Calculated properties

Within PBEsol, GaAlB2N4 in Cm (+3% uniaxial strain along [001]) is found to have a lowest ω_opt(Γ) (< 0 if imaginary) of 187.0 1/cm, a mean clamped-ion dielectric constant of 5.237 and a n∞ (orientational average) of 2.288.